{"formula": "Sn(110) [I41/amd]/AlF3(0001) [R-3c]", "xc": "r²SCAN+rVV10 with HSE06 band edges", "remark": "this method failed a lab check: a barrier's change between two metals on one substrate", "n-type Schottky barrier height [eV]": 3.00, "p-type Schottky barrier height [eV]": 7.74}
{"formula": "Sb(0001) coating on Y2SiO5(001) (X2 oxyorthosilicate type)", "xc": "r²SCAN+rVV10", "interlayer distance at the interface [angstrom]": 2.37}
{"formula": "NiSi2(111)/1L WSe2", "xc": "r²SCAN+rVV10", "unrelaxed work of adhesion [J/m²]": 0.358, "equilibrium interlayer distance deq [angstrom]": 3.22, "WF of the contact [eV]": 4.64, "sheet-induced vacuum level shift [eV]": -0.214}
{"formula": "film of Pd(110) [Fm-3m] on Si2N2O(110) [Cmc21], coincidence cell 3", "xc": "r²SCAN+rVV10", "remark": "this method failed a lab check: work of separation", "work of interfacial separation [J/m²]": 1.92}
{"formula": "film of LiPd(0001) [P-6m2] on GaPO4(10-10) [P3121], coincidence cell 3", "xc": "r²SCAN+rVV10", "remark": "this method failed a lab check: work of separation", "work of interfacial separation [J/m²]": 1.88}
{"formula": "film of Ni2Si(001) [Pnma] on LiAlGe(110) [F-43m]", "xc": "r²SCAN+rVV10", "remark": "this method failed a lab check: work of separation", "work of interfacial separation [J/m²]": 2.33}
{"formula": "film of Al(110) [Fm-3m] on Nd2S3(101) [Pnma], coincidence cell 3", "xc": "r²SCAN+rVV10", "shortest film–substrate distance [angstrom]": 2.34, "interface dipole Δ [eV]": 0.634}
{"formula": "film of Pd(100) [Fm-3m] on Ba3In2O6(001) [I4/mmm]", "xc": "r²SCAN+rVV10", "shortest film–substrate distance [angstrom]": 2.19, "interface dipole Δ [eV]": 2.26}
{"formula": "(10-3) Hf2Ti3BN4 surface", "sg": "C2/m", "xc": "DFT-r2SCAN", "surface energy γ [J/m²]": 1.62}
{"formula": "Fm-3m Pt(100) on Pnma CaSc2O4(100)", "xc": "r²SCAN+rVV10 with HSE06 band edges", "remark": "this method failed a lab check: a barrier's change between two metals on one substrate", "n-type Schottky barrier height [eV]": 2.93, "p-type Schottky barrier height [eV]": 2.26}
{"formula": "Rh(111)/1L HfSe2", "xc": "r²SCAN+rVV10 with HSE06 band edges", "remark": "this method failed a lab check: a barrier's change between two contacts, against spectra", "n-type Schottky barrier height [eV]": 0.340, "p-type Schottky barrier height [eV]": 0.796}
{"formula": "Heusler Cu2HfAl", "sg": "Fm-3m", "case": "(221) surface", "xc": "DFT-r2SCAN", "surface energy γ [J/m²]": 2.02}
{"formula": "Fm-3m Al(111) on R3m InGaZnO4(11-20)", "xc": "r²SCAN+rVV10 with HSE06 band edges", "remark": "this method failed a lab check: a barrier's change between two metals on one substrate", "n-type Schottky barrier height [eV]": -0.145, "p-type Schottky barrier height [eV]": 3.13}
{"formula": "film of Al(110) [Fm-3m] on GeS2(001) [P21/c]", "xc": "r²SCAN+rVV10", "remark": "this method failed a lab check: work of separation", "work of interfacial separation [J/m²]": 0.469}
{"formula": "film of K(100) [Im-3m] on LaPt2(100) [Fd-3m], coincidence cell 2", "xc": "r²SCAN+rVV10", "work of interfacial separation [J/m²]": 1.13, "shortest film–substrate distance [angstrom]": 3.38, "interfacial contact potential [eV]": -1.75}
{"formula": "1L-LaOBr/1L-SbI3", "xc": "r²SCAN+rVV10 with HSE06 band edges", "remark": "this method failed a lab check: barrier for holes", "VBM of SbI3 relative to LaOBr [eV]": 1.46}